[r²SCAN] LaPt₂ZnGa (I4̄m2, tetragonal): average Bader volume of La = 21.1 Å^3, average Bader volume of Pt = 24.7 Å^3, average Bader volume of Zn = 13.4 Å^3, average Bader volume of Ga = 14.5 Å^3